DFT results

According to HISS, an H interstitial near the Al₂SiO₅/GaN(0001) interface (2.8 Å from interface 2 into the amorphous Al₂SiO₅ layer, N-polar GaN(0001̄) in contact with a-Al₂SiO₅, +1 charge state bonded to 1 O, -1 charge state bonded to 1 Al) (remark: one site in one model; a metastable level in HSE06; the same calculation in HSE06 missed its lab check) has a transition level above valence band of GaN (0/-1) of 1.93 eV.

According to r2SCAN meta-GGA, an N vacancy with added H near the Al₂O₃/GaN(0001) interface (Al₂O₃/GaN interface 1, gallium-polar (0001) orientation of the GaN, 1.5 Å into the GaN) (remark: one site in one model; a metastable level in HSE06; includes a wider rearrangement of the stack; its depth differs with its charge; the same calculation in HSE06 missed its lab check) has a transition level above valence band of GaN (+1/0) of 1.10 eV.

According to HSE06 hybrid DFT, an N vacancy near the interface of SiO2 on GaN(1-100) (1.7 Å into the GaN from interface 1, at a site bonded to 4 Ga) (remark: one site in one model; a metastable level; includes a wider rearrangement of the stack; this method missed its lab check) has a transition level above valence band of GaN (0/-1) of 2.98 eV, a transition level below conduction band of GaN (0/-1) of 0.23 eV, a transition level above valence band of amorphous SiO2 (0/-1) of 3.88 eV and a transition level below conduction band of amorphous SiO2 (0/-1) of 3.60 eV.

At the HISS level, C substituting for Ga near the Si₃N₄/GaN interfaces on both polar faces (Si₃N₄/GaN interface 1, gallium-polar (0001) orientation of the GaN, 0.5 Å into the GaN) (remark: one site in one model; includes a wider rearrangement of the stack; the same calculation in HSE06 missed its lab check) shows a transition level above valence band of GaN (+1/-1) of 3.27 eV.